silver indium tin bromide (AgInSn2Br6) (R3, no. 146) was studied in r²SCAN+rVV10, where its energy offset between the first and second valence bands equals 0.67 eV.

Within r²SCAN+rVV10, Rb3BAs2 (C2/c) is found to have an energy offset between the first and second valence bands of 0.00 eV.

Within r²SCAN+rVV10, AgAsSe2 (R-3) is found to have an energy offset between the first and second valence bands of 0.00 eV.

Within r²SCAN+rVV10, Nb3SIBr6 (P3m1, no. 156) is found to have an energy offset between the first and second valence bands of 0.00 eV.

K2TiO2S (C2/c, no. 15) was studied in DFT (r2SCAN), where its energy offset between the first and second valence bands equals 0.28 eV.

rubidium iridium sulfide (RbIrS2) (R3m, no. 160) was studied in DFT (r2SCAN), where its energy offset between the first and second valence bands equals 0.57 eV.

Within DFT (r2SCAN), Ba3Si6O9N4 (P3, no. 143) is found to have an energy offset between the first and second valence bands of 0.16 eV.

Within r²SCAN+rVV10, SnClF (Pnma, no. 62) is found to have an energy offset between the first and second valence bands of 0.00 eV.

Within r²SCAN+rVV10, C12H8Br2O (Ccc2, no. 37) is found to have an energy offset between the first and second valence bands of 0.00 eV.

Na2Zn2TeO6 (C2/m, no. 12) was studied in DFT (r2SCAN), where its energy offset between the first and second valence bands equals 0.27 eV.

Within r²SCAN+rVV10, Ba3Sb4Se9 (P2_1/c, no. 14) is found to have an energy offset between the first and second valence bands of 0.00 eV.

Within DFT (r2SCAN), TaSbO4 (Pc, no. 7) is found to have an energy offset between the first and second valence bands of 0.72 eV.